First-principles data

According to GGA-PBEsol, tetragonal Hf2LaNaO6 [I-42m, no. 121] (remark: without LO-TO splitting) has a highest optical phonon frequency at Γ of 826 cm⁻¹.